formula	symmetry	method	net spin moment [μB per atom]
K2NiF4-type FeK2F4	-	r²SCAN+U	0.0
Au2Pt3Ba	#191	r2SCAN	0.0